Computed values

MgO (space group Fm-3m), aluminum on the magnesium site paired with a vacant magnesium site, charge 0, spin 1/2, about Cs symmetry, nucleus: Mg with 6 O at 2.04 to 2.14 Å, 2.14 Å from the atom with the most spin, mean of 2 alike / r²SCAN on HSE06 geometries (remark: HSE06, which gave the structure, may spread the hole too far; its structure isn't quite that of the measured centre; the isotropic part lacks core polarization) / isotropic part of the ²⁵Mg hyperfine tensor: 1.83 MHz / anisotropic ²⁵Mg hyperfine coupling constant b (A∥ = a + 2b): -0.14 MHz